Simulation summary

In experiments on TiO2 (P42/mnm), the smallest direct gap is 3.2 eV (rutile). rutile TiO2 (P42/mnm) was studied in GFN1-xTB (tight binding), where its calculated smallest direct gap equals 1.491 eV.